## tetragonal Bi1 Sc2 in P4/nmm, No. 129
r2SCAN+rVV10 results
volume: 24.2 Å³/atom

## hexagonal B1 Pt6 Si2 in P-62m, No. 189
r²SCAN results
volume: 13.7 Å³/atom